Relaxed structures from a DFT study of SiH4 adsorbed on Si-terminated IrSi(011) (axes b < a < c) precovered with 4.4 PF3 per nm²

They can include metastable forms and reference structures, such as a clean host or a free molecule. Learned potentials proposed many of the starting structures, and made any amorphous part.

A slab (F21H4Ir48P7Si49), relaxed in rev-vdW-DF2 with the first 48 atoms held:
129
Lattice="13.176 0 0 -5.5698 11.9409 0 0 0 25" pbc="T T F"
Si 6.923 2.416 6
Si -0.296 2.818 6
Si 2.237 5.401 6
Si 8.194 5.803 6
Si -2.449 8.386 6
Si 3.507 8.788 6
Si 6.04 11.371 6
Si -1.179 11.774 6
Ir 0.398 0.6 6.788
Ir 4.62 2.107 6.788
Ir 8.888 3.585 6.788
Ir -0.066 5.092 6.788
Ir 4.201 6.571 6.788
Ir 8.423 8.078 6.788
Ir -0.485 9.556 6.788
Ir 3.737 11.063 6.788
Ir 6.696 0.194 7.05
Ir 10.963 1.672 7.05
Ir 2.009 3.179 7.05
Ir 6.277 4.657 7.05
Ir -2.677 6.164 7.05
Ir 1.59 7.643 7.05
Ir 5.812 9.15 7.05
Ir -3.096 10.628 7.05
Si 2.703 0.961 7.837
Si 8.66 1.364 7.837
Si 11.193 3.947 7.837
Si 3.973 4.349 7.837
Si 6.506 6.932 7.837
Si -0.713 7.334 7.837
Si 1.82 9.917 7.837
Si 7.777 10.319 7.837
Si 12.434 0.724 8.916
Si 5.215 1.126 8.916
Si 7.747 3.709 8.916
Si 0.528 4.111 8.916
Si 3.061 6.694 8.916
Si 9.018 7.096 8.916
Si -1.625 9.68 8.916
Si 4.331 10.082 8.916
Ir 10.131 0.415 9.704
Ir 1.222 1.894 9.704
Ir 5.444 3.401 9.704
Ir 9.712 4.879 9.704
Ir 0.758 6.386 9.704
Ir 5.025 7.864 9.704
Ir -3.929 9.371 9.704
Ir 0.339 10.849 9.704
Ir 3.3 0 9.894
Ir 7.54 1.505 9.907
Ir -1.38 2.985 9.903
Ir 2.846 4.492 9.909
Ir 7.101 5.965 9.898
Ir -1.837 7.465 9.903
Ir 2.42 8.95 9.903
Ir 6.65 10.452 9.897
Si 3.514 2.276 10.706
Si 9.471 2.679 10.77
Si -1.128 5.228 10.78
Si 4.781 5.663 10.783
Si 7.35 8.21 10.764
Si 0.104 8.626 10.76
Si 2.688 11.189 10.757
Si -4.614 11.649 10.766
Si 6.202 2.485 11.829
Si 8.547 5.144 11.845
Si -3.204 8.413 11.844
Si -0.804 11.048 11.827
Si 5.297 11.42 11.849
Si 0.078 2.139 11.871
Si 1.462 5.454 11.877
Si 3.869 8.098 11.861
Ir 6.878 0.246 12.475
Ir 10.947 1.88 12.513
Ir 6.282 4.86 12.528
Ir -2.509 6.229 12.517
Ir 1.578 7.83 12.535
Ir 5.991 9.216 12.505
Ir -3.116 10.811 12.47
Ir 2.154 3.261 12.56
Ir 4.211 1.301 12.746
Ir 8.292 2.825 13.236
Ir -0.503 4.292 13.196
Ir 3.652 5.835 13.19
Ir 8.016 7.275 13.207
Ir -1.042 8.85 13.18
Ir 3.326 10.252 13.188
Ir 7.452 11.829 13.171
Si 9.122 0.632 13.328
Si 4.442 3.572 13.32
Si 8.228 9.601 13.323
Si 0.982 10.024 13.331
Si 1.917 1.049 13.384
Si 10.303 4.047 13.368
Si -0.281 6.625 13.405
Si 5.671 7.034 13.381
P -1.629 9.325 15.247
P 7.514 2.564 15.295
P 8.343 6.776 15.327
P 3.414 9.79 15.347
P 6.984 11.73 15.33
P -0.41 3.846 15.357
P 3.222 5.723 15.353
F 7.163 1.11 15.816
F 6.188 3.252 15.818
F -3.108 9.414 15.813
F -1.134 10.725 15.786
F 9.79 6.552 15.923
F 11.537 0.769 16.03
F 0.476 2.713 16.005
F 2.717 4.374 16.007
F 7.659 5.519 15.99
F 4.308 8.66 15.991
F 6.461 10.385 15.978
F 11.419 3.518 16.128
F 2.226 6.698 16.083
F 2.06 9.432 16.095
H 3.285 1.416 16.156
F 0.032 5.033 16.299
F 4.465 5.924 16.308
F 3.821 10.97 16.31
F -4.978 11.935 16.32
F 7.845 7.835 16.383
F -1.031 8.439 16.409
F 8.463 2.967 16.482
Si 3.488 1.314 17.633
H 4.949 1.363 17.924
H 2.922 0.027 18.123
H 2.802 2.454 18.302

A slab (F21H4Ir48P7Si49), relaxed in rev-vdW-DF2 with the first 48 atoms held:
129
Lattice="13.176 0 0 -5.5698 11.9409 0 0 0 25" pbc="T T F"
Si 6.923 2.416 6
Si -0.296 2.818 6
Si 2.237 5.401 6
Si 8.194 5.803 6
Si -2.449 8.386 6
Si 3.507 8.788 6
Si 6.04 11.371 6
Si -1.179 11.774 6
Ir 0.398 0.6 6.788
Ir 4.62 2.107 6.788
Ir 8.888 3.585 6.788
Ir -0.066 5.092 6.788
Ir 4.201 6.571 6.788
Ir 8.423 8.078 6.788
Ir -0.485 9.556 6.788
Ir 3.737 11.063 6.788
Ir 6.696 0.194 7.05
Ir 10.963 1.672 7.05
Ir 2.009 3.179 7.05
Ir 6.277 4.657 7.05
Ir -2.677 6.164 7.05
Ir 1.59 7.643 7.05
Ir 5.812 9.15 7.05
Ir -3.096 10.628 7.05
Si 2.703 0.961 7.837
Si 8.66 1.364 7.837
Si 11.193 3.947 7.837
Si 3.973 4.349 7.837
Si 6.506 6.932 7.837
Si -0.713 7.334 7.837
Si 1.82 9.917 7.837
Si 7.777 10.319 7.837
Si 12.434 0.724 8.916
Si 5.215 1.126 8.916
Si 7.747 3.709 8.916
Si 0.528 4.111 8.916
Si 3.061 6.694 8.916
Si 9.018 7.096 8.916
Si -1.625 9.68 8.916
Si 4.331 10.082 8.916
Ir 10.131 0.415 9.704
Ir 1.222 1.894 9.704
Ir 5.444 3.401 9.704
Ir 9.712 4.879 9.704
Ir 0.758 6.386 9.704
Ir 5.025 7.864 9.704
Ir -3.929 9.371 9.704
Ir 0.339 10.849 9.704
Ir 3.3 0.001 9.896
Ir 7.541 1.505 9.905
Ir -1.379 2.986 9.902
Ir 2.847 4.493 9.911
Ir 7.1 5.966 9.9
Ir -1.837 7.465 9.903
Ir 2.421 8.95 9.902
Ir 6.65 10.451 9.9
Si 3.511 2.278 10.704
Si 9.472 2.679 10.766
Si -1.128 5.229 10.784
Si 4.782 5.664 10.786
Si 7.348 8.212 10.767
Si 0.104 8.625 10.759
Si 2.69 11.188 10.755
Si -4.614 11.651 10.769
Si 6.205 2.483 11.826
Si 8.547 5.147 11.843
Si -3.195 8.417 11.843
Si -0.8 11.047 11.828
Si 5.298 11.418 11.849
Si 0.082 2.144 11.875
Si 1.457 5.453 11.878
Si 3.878 8.095 11.865
Ir 6.887 0.243 12.467
Ir 10.947 1.882 12.507
Ir 6.285 4.859 12.534
Ir -2.507 6.231 12.52
Ir 1.58 7.832 12.527
Ir 5.995 9.215 12.52
Ir -3.114 10.813 12.473
Ir 2.154 3.264 12.57
Ir 4.213 1.3 12.738
Ir 8.291 2.818 13.23
Ir -0.505 4.297 13.204
Ir 3.654 5.839 13.184
Ir 8.027 7.28 13.209
Ir -1.035 8.859 13.193
Ir 3.332 10.248 13.197
Ir 7.453 11.837 13.166
Si 9.126 0.63 13.338
Si 4.444 3.57 13.31
Si 8.231 9.606 13.325
Si 0.994 10.023 13.335
Si 1.921 1.054 13.395
Si 10.302 4.045 13.367
Si -0.281 6.632 13.411
Si 5.681 7.029 13.398
P -1.611 9.431 15.241
P 7.47 2.575 15.276
P 3.196 5.7 15.342
P 8.483 6.782 15.301
P 3.438 9.762 15.347
P 6.952 11.773 15.32
P -0.464 3.896 15.376
F 6.844 1.19 15.706
F -1.078 10.848 15.702
F -3.079 9.587 15.823
F 11.087 0.158 15.9
F 6.301 3.47 15.853
F 8.145 5.379 15.936
F 9.957 6.871 15.862
F 11.666 2.911 16.041
F 1.8 6.063 15.982
F 2.419 8.728 15.98
F 4.744 9.235 16.05
H 2.987 1.333 16.052
F 0.817 3.405 16.144
F 3.406 4.314 16.084
F 7.199 10.437 16.132
F 0.174 0.766 16.286
F -0.796 5.141 16.292
F 4.11 6.543 16.317
F 3.118 10.944 16.342
F 7.79 7.666 16.407
F -1.005 8.601 16.439
F 8.48 2.722 16.474
Si 3.238 1.205 17.523
H 4.701 1.323 17.771
H -2.82 11.815 17.981
H 2.508 2.285 18.241

A slab (F21H4Ir48P7Si49), relaxed in rev-vdW-DF2 with the first 48 atoms held:
129
Lattice="13.176 0 0 -5.5698 11.9409 0 0 0 25" pbc="T T F"
Si 6.923 2.416 6
Si -0.296 2.818 6
Si 2.237 5.401 6
Si 8.194 5.803 6
Si -2.449 8.386 6
Si 3.507 8.788 6
Si 6.04 11.371 6
Si -1.179 11.774 6
Ir 0.398 0.6 6.788
Ir 4.62 2.107 6.788
Ir 8.888 3.585 6.788
Ir -0.066 5.092 6.788
Ir 4.201 6.571 6.788
Ir 8.423 8.078 6.788
Ir -0.485 9.556 6.788
Ir 3.737 11.063 6.788
Ir 6.696 0.194 7.05
Ir 10.963 1.672 7.05
Ir 2.009 3.179 7.05
Ir 6.277 4.657 7.05
Ir -2.677 6.164 7.05
Ir 1.59 7.643 7.05
Ir 5.812 9.15 7.05
Ir -3.096 10.628 7.05
Si 2.703 0.961 7.837
Si 8.66 1.364 7.837
Si 11.193 3.947 7.837
Si 3.973 4.349 7.837
Si 6.506 6.932 7.837
Si -0.713 7.334 7.837
Si 1.82 9.917 7.837
Si 7.777 10.319 7.837
Si 12.434 0.724 8.916
Si 5.215 1.126 8.916
Si 7.747 3.709 8.916
Si 0.528 4.111 8.916
Si 3.061 6.694 8.916
Si 9.018 7.096 8.916
Si -1.625 9.68 8.916
Si 4.331 10.082 8.916
Ir 10.131 0.415 9.704
Ir 1.222 1.894 9.704
Ir 5.444 3.401 9.704
Ir 9.712 4.879 9.704
Ir 0.758 6.386 9.704
Ir 5.025 7.864 9.704
Ir -3.929 9.371 9.704
Ir 0.339 10.849 9.704
Ir 7.533 1.495 9.901
Ir -1.386 2.986 9.893
Ir 2.855 4.489 9.904
Ir 7.111 5.974 9.903
Ir -1.84 7.478 9.912
Ir 2.414 8.953 9.904
Ir 6.651 10.449 9.904
Ir -2.265 11.937 9.902
Si -1.176 5.263 10.707
Si 3.573 2.234 10.756
Si 9.445 2.695 10.767
Si 4.787 5.663 10.76
Si 7.36 8.217 10.788
Si 0.096 8.648 10.787
Si 2.662 11.198 10.769
Si -4.585 11.61 10.76
Si 0.086 2.098 11.829
Si 1.506 5.467 11.822
Si 3.864 8.135 11.841
Si 5.303 11.405 11.847
Si 6.179 2.459 11.852
Si 8.574 5.127 11.875
Si -3.234 8.439 11.88
Si -0.809 11.084 11.862
Ir 6.879 0.256 12.526
Ir 10.945 1.855 12.465
Ir 2.209 3.236 12.472
Ir 6.267 4.861 12.505
Ir 1.593 7.836 12.54
Ir 5.99 9.231 12.536
Ir -3.107 10.819 12.524
Ir -2.533 6.249 12.576
Ir -0.478 4.284 12.741
Ir 4.221 1.296 13.2
Ir 8.338 2.872 13.168
Ir 3.617 5.817 13.19
Ir 7.991 7.286 13.205
Ir -1.037 8.824 13.178
Ir 3.335 10.249 13.209
Ir 7.463 11.863 13.213
Si 9.121 0.637 13.325
Si 1.887 1.07 13.317
Si 4.44 3.621 13.346
Si -0.245 6.553 13.325
Si 5.631 7.029 13.338
Si 10.406 4.036 13.392
Si 8.205 9.628 13.423
Si 0.986 10.014 13.39
P 12.532 0.564 15.266
P 7.864 2.766 15.327
P 2.828 5.68 15.255
P -1.502 8.709 15.336
P 3.772 9.672 15.288
P 4.285 0.846 15.361
P 8.032 6.854 15.371
F 0.153 1.854 15.737
F 1.882 4.485 15.662
F 4.335 8.255 15.737
F 11.125 1.036 15.814
F 6.443 3.093 15.937
F 1.969 6.832 15.913
F 7.011 5.83 16.015
F -2.912 9.047 15.963
F -2.318 11.77 15.999
F 5.574 0.34 16.109
F 8.108 1.403 16.105
H -1.58 4.282 16.117
F 9.323 6.375 16.131
F -1.261 7.339 16.101
F 4.818 10.513 16.107
F 3.94 2.059 16.312
F 8.721 3.665 16.302
F 7.67 8.075 16.307
F -0.62 9.591 16.302
F 2.591 9.75 16.336
F 3.885 5.518 16.412
F 7.372 11.578 16.474
Si -1.361 4.263 17.597
H 0.048 4.651 17.881
H 11.556 2.888 18.108
H -2.293 5.224 18.247
